First-principles data

Within r2SCAN+SOC, Ag2Cu2MgSr in P-3m1 is found to have a volume of 21 A^3/atom.
Within DFT (LDA), Ca2MgNP in P4/mmm is found to have a volume of 18 A^3/atom.